Calculated properties

Within transition-state theory on rev-vdW-DF2//r2SCAN+rVV10 (no better than guessing on published processes), the initial uptake of HfI4 after the inhibitor acetylacetone (enol) (100 Pa; a full layer wherever it stays) on pristine Cu(111) compared to a-SiO2 with a surface OH density of 4.1 per nm² (precursor at 10 Pa) (remark: this method missed its lab check on sticking probabilities; first steps on ideal surfaces, not a film's selectivity; one patch of a glass that a learned potential made; the reference surface relaxed to a lower form; the slab has a lower form; this approach missed its lab check on selectivity; uptake on Cu(111) is rough) is found to have a log10 of the uptake rate on Cu(111) over that on SiO2 (150 °C) of 0.0, a log10 of the uptake rate on Cu(111) over that on SiO2 (250 °C) of 0.0 and a log10 of the uptake rate on Cu(111) over that on SiO2 (350 °C) of -0.8.